HSEsol gives monoclinic Zn9Mg2Ca [C2/m] a calculated band gap of 0.00 eV.